r²SCAN predicts that the (10-11) surface of Sc2Hf3N4 [P-3m1] (8.1 Å film) has an average nearest-neighbour interatomic distance of 2.147 Å, a height difference between the highest and lowest nuclei in the film of 7.449 Å and a minimum nearest-neighbour distance of 1.996 Å.
r²SCAN predicts that the point defect Pb_Si (4-fold site) in Ca₂Ni₄AlSi₃ (calcium nickel aluminum silicide) [C222, orthorhombic] (1 in 9) has a ΔE_sub of 1.43 eV.
GGA-PBEsol gives the point defect V_O⁰ (3-fold site) in ZnIn₂TiO₆ (zinc indium titanium oxide) [R3, rhombohedral] (40-atom cell, from the pure elements) an E_f of 4.36 eV.
GGA-PBEsol predicts that VW₂GeSi₅ [I4mm, tetragonal] has an electronic density of states near the Fermi level (within about 0.2 eV) of 0.274 states/eV per atom, a Hill shear modulus of 174.1 GPa, an aggregate Young's modulus Y (VRH) of 408.3 GPa, an elastic stiffness c11 of 363.0 GPa, an elastic stiffness c12 of 146.8 GPa and an elastic stiffness c13 of 94.48 GPa.
HISS predicts that a thin film exposing the (001) face of Fe-Co compound Fe₃Co₄ (about 10 Å thick ({100} on the underlying cubic axes), with Mn for the outermost Co) has a magnetization M of 2.99 μB per atom.
LAK gives the point defect Fe_Al (site 1 of 7) in Co-Ni-Al compound Co₃Ni₄Al₇ [P4mm, tetragonal] (14.3% Fe) a spin polarization around the Fermi energy of -21.14 % and a maximum local spin moment of 3.286 μ_B.
HSE gives KInP (potassium indium phosphide) [P-1, triclinic] a calculated band-gap energy of 1.14 eV.
HISS gives the point defect Ir_Rh in a sheet of RhSbS₃ (1 in 8) an E_vac − E_VBM of 5.88 eV.
rVV10 predicts that CdHg₃S₂SeTe [Amm2, orthorhombic] (remark: doubtful: it includes the strain energy of another functional's geometry) has a formation enthalpy of -0.21 eV per atom.
v2-sregTM gives Ag₂V₃S₆Te [P-62m, hexagonal] an electronic density of states near the Fermi level (within about 0.4 eV) of 0.442 states/eV per atom.
GGA-PBEsol gives BaPdAuGe₂ (barium palladium gold germanide) [Cmme, orthorhombic] an electronic density of states near the Fermi level (within about 0.4 eV) of 0.508 states/eV per atom.
GGA-PBEsol predicts that the (110) surface plane of Ti-Mn-Fe compound Ti₂MnFe [P4/mmm, tetragonal] (8.3 Å film) has an electronic density of states near the Fermi level (within about 0.2 eV) of 0.996 states/eV per atom, a spin polarization around the Fermi energy of -31.61 % and a maximum local spin moment of 2.089 μ_B.
r²SCAN gives the point defect V_Sb⁰ (5-fold site) in Sr₂IrRh₄Sb₃ (strontium iridium rhodium antimonide) [P-4m2, tetragonal] (30-atom cell) a mean outward NN displacement Δr around the defect of 0.122 Å and a largest host-atom relaxation distance of 0.414 Å.
GGA-PBEsol gives FeCo3Ga2 [P-3m1] a unit cell dimension a of 3.990 Å and a lattice parameter c of 9.814 Å.
rev-vdW-DF2 predicts that the (110) surface plane of Pt-Zn-Ga compound Pt₅Zn₄Ga [P4/mmm, tetragonal] (8.0 Å film) (remark: doubtful) has an electronic density of states near the Fermi level (within about 0.2 eV) of 0.398 states/eV per atom.
r²SCAN predicts that TiMn2Ga5 [I4/mmm] has a magnetization M of 0.73 μB per atom.
HSE12s predicts that Sc₅GeS₅ [C2/m, monoclinic] has an electronic density of states near the Fermi level (within about 0.4 eV) of 0.180 states/eV per atom.
HSE gives the (100) surface plane of Sr-Cu-Ga compound Sr₃Cu₂Ga₇ [C2/m, monoclinic] (9.1 Å film) an E_vac − EF of 3.10 eV.
r²SCAN gives the (11-20) surface plane of CaNbB₄ (calcium niobium boride) [P6/mmm, hexagonal] (9.3 Å film) an electronic density of states near the Fermi level (within about 0.2 eV) of 0.345 states/eV per atom.
r²SCAN gives the (110) surface plane of Ti-Rh-Ga compound TiRh₅Ga₄ [P4/mmm, tetragonal] (4.2 Å film) a surface energy per unit area of 1.70 J/m2.
r²SCAN predicts that the point defect Ru_Rh in Ca-La-Rh compound Ca₂LaRh [Cmcm, orthorhombic] (1 in 6) has an electronic density of states near the Fermi level (within about 0.4 eV) of 0.709 states/eV per atom.
r²SCAN gives the V-Ti-Ga compound V₂TiGa₂ [P4/mbm, tetragonal] a mean atomic volume of 14.7 Å3/atom.
HSE12s+SOC predicts that the (001) surface plane of Ca₃Pd₂As₄ (calcium palladium arsenide) [C2/m, monoclinic] (16.1 Å film) has an E_vac − EF of 4.40 eV.
HSEsol predicts that the (100) surface plane of La-Sc-Pt-Zn compound LaScPt₂Zn [I-4m2, tetragonal] (8.1 Å film) (remark: doubtful: it includes the strain energy of another functional's geometry) has a surface energy per unit area of 1.32 J/m2.
HSE predicts that the point defect W_Ti in Hf₂Nb₂TiC₅ (hafnium niobium titanium carbide) [R3m, rhombohedral] (1 in 4) has an electronic density of states near the Fermi level (within about 0.4 eV) of 0.231 states/eV per atom.
GGA-PBEsol gives the Ru-Rh-Al compound Ru₄RhAl₅ [P4/mmm, tetragonal] an electronic density of states near the Fermi level (within about 0.4 eV) of 0.633 states/eV per atom.
r²SCAN predicts that CsGaP [Immm] has an electronic density of states near the Fermi level (within about 0.4 eV) of 0.198 states/eV per atom.
WC gives the (100) surface plane of VGe₂ (vanadium germanide) [I4/mmm, tetragonal] (9.7 Å film) an electronic density of states near the Fermi level (within about 0.2 eV) of 0.606 states/eV per atom.
SevenNet-l3i5 (machine-learned potential) gives ZrCr₃Mo₃P₄ (zirconium chromium molybdenum phosphide) [P-6m2, hexagonal] a Hill shear modulus of 62.82 GPa, an aggregate Young's modulus Y (VRH) of 171.2 GPa, an elastic stiffness c11 of 273.7 GPa, an elastic stiffness c12 of 172.1 GPa, an elastic stiffness c13 of 174.9 GPa and an elastic stiffness c33 of 276.8 GPa.
HSE gives Sr substituting for Rb in Rb2TeO2F4 [I4/m] (1 in 8) a calculated largest eigenvalue gap in the neighborhood of the Fermi level of 4.741 eV and a calculated E_LUMO − E_HOMO of 0.000 eV.
GGA-PBEsol predicts that the (10-11) surface of La4Zn2In [R-3m] (8.9 Å film) has a calculated band-gap energy of 0.00 eV.
r²SCAN predicts that the (100) surface of CeSbTe [P4/nmm] (8.6 Å film) (remark: doubtful: the cell isn't fully relaxed) has a surface energy per unit area of 0.66 J/m2.